crystal	symmetry	functional	formation energy [eV per atom]
F₈MgSb₂	C2/m	vdW-DF2	-2.91